compound, functional, remark, energy relative to the R3m structure [meV/atom]
moissanite-6H (SiC), WC, doubtful: it includes the strain energy of another functional's geometry, -0.01